formula; symmetry; case; functional; remark; result
Pb₃O₄ (lead tetroxide); Pbam; Be-on-Pb substitution (BePb) (site 2 of 2), 1 out of 12; HSE06; -; energy of substitution -2.1 eV
ZrNbNO₃; P2₁; -; HSE06; -; "calculated largest spacing between adjacent energy levels near the Fermi level 3.767 eV; calculated E_LUMO − E_HOMO 3.767 eV"
MgZn₃Sn₂O₈; C2/m; neutral O monovacancy (VO) (next to 1 Mg, 2 Sn and 1 Zn), 28-atom supercell; r2SCAN; -; "average displacement of first-nearest-neighbor atoms away from the defect site 0.036 Å; max. displacement of host atoms 0.225 Å"
HfPdCu(110) slab; I4mm; film 9.5 angstroms in thickness; HSE06; -; E_vac − E_F 4.3 eV
Y2Rh2Zn; C2/c; (010) surface, 10.6 Å film; r2SCAN+SOC; -; average DOS within approximately ±0.2 eV of the Fermi level 0.564 states/eV per atom
Pd8AuSn2; Immm; (010) surface, 10.8 Å film; r2SCAN; -; average DOS within approximately ±0.2 eV of the Fermi level 0.423 states/eV per atom
YSc₃Al₄N₈; Cm; -; optPBE-vdW; doubtful: it includes the strain energy of another functional's geometry; enthalpy of formation -1.5 eV atom⁻¹
CaCuSb(112̄0) slab; P6₃/mmc; film 4.4 angstroms in thickness; HSE06; -; calculated smallest valence-to-conduction band gap at the same k-point 1.617 eV
Ga₅NP₄(100) slab; Imm2; film 3.7 angstroms in thickness; r2SCAN; -; valence band maximum below the vacuum level 6.0 eV
AgNiO₂ (silver nickel oxide); C2/c; (001)-oriented surface, film 7.4 angstroms in thickness; r2SCAN; -; electron affinity (EA) 5.1 eV
Ni2In-type MnCoGe; -; Zn-on-Mn substitution (ZnMn), 1 out of 12; BLYP; doubtful: it includes the strain energy of another functional's geometry; energy of substitution 0.7 eV
IrCo₃Ni; Cm; -; PET-OMat-S (machine-learned potential); -; "Voigt–Reuss–Hill shear modulus 111.0 GPa; isotropic Young's modulus in the Voigt–Reuss–Hill (VRH) scheme 283.8 GPa; Poisson's ratio (Hill) 0.278; polycrystalline P-wave velocity 5.499 km s⁻¹; aggregate shear-wave velocity V_S 3.050 km s⁻¹; Debye temperature (elastic) 443.0 K"
Sr₂CuGa; R3m; Na-on-Sr substitution (NaSr) (site 1 of 2), 1 out of 14; PET-MAD-S 1.6 (machine-learned potential); -; energy of substitution 0.7 eV
NaLaSe₂; R3̄m; neutral La monovacancy (VLa), vs. pure elements, 52 atoms/cell; MACE-MPA-0 (machine-learned potential); -; defect formation energy 5.9 eV
ZnAlPS; Cm; -; PBEsol; -; "Voigt–Reuss–Hill shear modulus 40.43 GPa; isotropic Young's modulus in the Voigt–Reuss–Hill (VRH) scheme 104.1 GPa; Poisson's ratio (Hill) 0.287; polycrystalline P-wave velocity 6.450 km s⁻¹; aggregate shear-wave velocity V_S 3.525 km s⁻¹; Debye temperature (elastic) 432.4 K"
Fr₂Tl₃I₅(010) slab; C2/m; film 7.6 angstroms in thickness; HSEsol; -; valence band maximum below the vacuum level 5.2 eV
FeCoPt₂; Cmmm; Ni-on-Fe substitution (NiFe), 1 out of 8; r2SCAN; -; "unit cell dimension a 5.421 Å; b 7.424 Å; lattice constant c 2.707 Å; mean distance between the dopant and its 12 nearest neighbours 2.671 Å; relative change in volume per atom -0.313 %"
Sc6Al2CO; Fm-3m; Zn substituting for Al, 1 in 8; r2SCAN+D3(BJ)+SOC; -; energy of substitution 0.4 eV
Nb₃Ir₄Zn(110) slab; P4/mmm; film 6.1 angstroms in thickness; r2SCAN; -; "⟨d_NN⟩ 2.617 Å; slab thickness between the outermost nuclei 5.115 Å; smallest interatomic separation 2.536 Å"
Ta₂CrMn₈Al; P3m1; neutral Mn monovacancy (VMn) (next to 6 Mn), vs. pure elements, 36 atoms/cell; PET-OMat-S (machine-learned potential); -; defect formation energy 2.4 eV
ScAu₈Ga₂(100) slab; P1̄; film 9.9 angstroms in thickness; HSE06; -; average DOS within approximately ±0.2 eV of the Fermi level 0.266 states/eV per atom
NaBa₃SbO₆; R3̄c; neutral antisite Na on the Sb sublattice (NaSb), 44-atom supercell; r2SCAN; -; "net spin magnetisation per cell 4 μB; largest on-site spin moment 0.610 μB"
BaPdN; P4₂/mmc; -; HSE06; -; average DOS within approximately ±0.4 eV of the Fermi level 0.357 states/eV per atom
CaScCu₂Ga₂; P3̄m1; neutral Cu monovacancy (VCu), 36-atom supercell; LDA; -; average DOS within approximately ±0.4 eV of the Fermi level 0.550 states/eV per atom